rVV10 run on α-tetrathiafulvalene (C6H4S4) (P2_1/c, No. 14), ε_biax = +0.5% in the (001) plane finished: orientationally averaged effective hole mass (harmonic average) = 2.124 mₑ
LDA (VWN) run on Pt2TaTe6 (C2/m, No. 12) finished: density of electronic states g(E) within roughly 0.2 eV on either side of the Fermi level = 0.644 states/eV per atom
PBE0-1/3 run on NaTbTe2 (R-3m, No. 166) finished: calculated VBM–CBM gap = 2.83 eV
MS-PBEl run on TiMo2S6 (Cm, No. 8), ε_biax = +2% in the (100) plane finished: density of electronic states g(E) within roughly 0.2 eV on either side of the Fermi level = 0.256 states/eV per atom
r²SCAN+rVV10 run on WSn3Se8 (P2/m, No. 10) finished: volume = 25.4 Å³ per atom
MACE-MPA-0 (machine-learned potential) run on Hf2Ni2AlAs (I-42d, No. 122), +1% uniaxial deformation along [001] finished: E(ε) − E(0) = 0.846 meV atom⁻¹, axial stress under uniaxial loading (tensile positive) = 1.595 GPa
DFT (PBEsol) run on LaScP2 (R-3m, No. 166) finished: volume = 22.2 Å³ per atom
PET-OMat-S (machine-learned potential) run on YAl5As5Se (P1) (remark: without LO-TO splitting) finished: maximum zone-center phonon frequency (no LO-TO splitting) = 312 1/cm